Rb2HTeI (R3m) by r2SCAN+rVV10 => net magnetization 0.00 μB/atom
Li2B3C13 (P-6m2) by r²SCAN => net magnetization 0.00 μB/atom